WC run on AlTiO₃ (R-3) finished: density of states within about 0.2 eV of the Fermi level = 0.392 states/eV per atom, spin polarisation near the Fermi level = 98.45 %, largest spin moment on one atom = 0.748 μB
r²SCAN+D3(BJ)-ATM+SOC run on ScPt2In (I-4m2) finished: density of states within about 0.2 eV of the Fermi level = 0.324 states/eV per atom, mean Fermi velocity = 6.461 10⁵ m/s
r2SCAN run on W₂VHf (F-43m) finished: density of states within about 0.2 eV of the Fermi level = 1.192 states/eV per atom, mean Fermi velocity = 4.781 10⁵ m/s, Drude plasma energy (mean over directions) = 7.238 eV, resistivity times mean free path, ρλ (mean over directions) = 5.213 10⁻¹⁶ Ω m²
HSE06 run on ZnRh₃Ca₂ (R-3m) finished: density of states within about 0.2 eV of the Fermi level = 0.352 states/eV per atom, shear modulus (Hill average) = 43.50 GPa, Young's modulus (Hill average) = 115.4 GPa, elastic constant C11 = 180.8 GPa, elastic constant C12 = 87.02 GPa, elastic constant C13 = 66.67 GPa